Calculated properties

| compound | method | remark | formation energy referenced to gas-phase CH4, H2O and H2 [eV] |
|---|---|---|---|
| CCHCO adsorbed on Ir(100) | r2SCAN+rVV10//rev-vdW-DF2 | the same calculation in rev-vdW-DF2 missed its lab check | 3.77 |